r²SCAN predicts that the potassium copper oxide KCuO2 in No. 63 has an electronic permittivity by r2SCAN of 3.68.
r²SCAN gives ordered In0.25Ga0.75N in No. 8 an electronic permittivity by r2SCAN of 6.02.